Calculated properties

## C8H10N2O6 (space group P1), -1.2% uniaxial strain along [100]
r2SCAN+D3(BJ) results
remark: doubtful
conduction-band effective mass: 5.43 m0